- diffusion of the pair of substitutional P and a vacancy on Si sites along the (211) twin boundary in C11b WSi2: RPBE (remark: not checked against measurements) point-defect segregation energy from bulk WSi2 (negative if exothermic) -0.53 eV
- diffusion of the pair of substitutional Cl and a vacancy on Si sites along the coincidence interface of tetragonal WSi2(110) with Ti-terminated TiN(111), domain-matched at 4:9 surface unit cells, 0.2° twist, TiN carrying strains of 1.2% and 0.4%: RPBE (remark: the same calculation in r2SCAN missed its lab check; an idealized interface) point-defect segregation energy from bulk WSi2 (negative if exothermic) -2.21 eV